Simulation summary

| Crystal | Space group | Case | Method | E_surf [J/m2] |
|---|---|---|---|---|
| monoclinic Pb3Se2Te | C2/c | (010) slab, 19.8 Å thick layer | r2SCAN | 0.35 |